compound	space group	method	result
rhombohedral Na₃Li₃MgBr₈	R-3m	r²SCAN+rVV10	Mg–Br nearest-neighbor distance 2.69 Å; Li–Br nearest-neighbor distance 2.75 Å; Na–Br nearest-neighbor distance 2.90 Å
monoclinic V₂RuIr	P2₁/m	r2SCAN meta-GGA	V–Ru nearest-neighbor distance 2.48 Å; V–Ir nearest-neighbor distance 2.58 Å
tetragonal La₂AsS	P4/mmm	r²SCAN+rVV10	La–As nearest-neighbor distance 3.01 Å; La–S nearest-neighbor distance 3.01 Å
TlMgIn2Br5	Cmc21	r²SCAN+rVV10	Mg–Br nearest-neighbor distance 2.61 Å; In–Br nearest-neighbor distance 2.95 Å; Tl–Br nearest-neighbor distance 3.13 Å
Ta2CoP	Amm2	r2SCAN meta-GGA	Co–P nearest-neighbor distance 2.19 Å; Ta–Co nearest-neighbor distance 2.57 Å; Ta–P nearest-neighbor distance 2.58 Å
gibbsite Al(OH)3	P21/c	r²SCAN+rVV10	O–H nearest-neighbor distance 0.96 Å; Al–O nearest-neighbor distance 1.85 Å
LaPd2F11	I4/mcm	r2SCAN meta-GGA	Pd–F nearest-neighbor distance 1.84 Å; La–F nearest-neighbor distance 2.43 Å
triclinic Ag₄Au₂Ga	P-1	r2SCAN meta-GGA	Au–Ga nearest-neighbor distance 2.76 Å; NN Ag–Ag separation 2.82 Å